Simulation summary

Crystal; Symmetry; Case; Functional; Result
HfNbCGe; P3̄m1; -; TM; near-Fermi-level density of states (DOS, window half-width ≈ 0.2 eV) 0.375 states/eV per atom
ordered Ga₀.₆Al₀.₄P₀.₂Sb₀.₈; R3m; -; DFT-LDA; near-Fermi-level density of states (DOS, window half-width ≈ 0.2 eV) 0.040 states/eV per atom
Zr4Ni; I4/mmm; -; GGA-PBEsol; near-Fermi-level density of states (DOS, window half-width ≈ 0.2 eV) 1.036 states/eV per atom
MoSi2-type Ti₂Pd; I4/mmm; under +1.5% shear between [100] and [001]; BEEF-vdW; "near-Fermi-level density of states (DOS, window half-width ≈ 0.2 eV) 0.695 states/eV per atom; average vF 3.835 10⁵ m/s; strain energy 0.923 meV per atom; shear stress 1.250 GPa"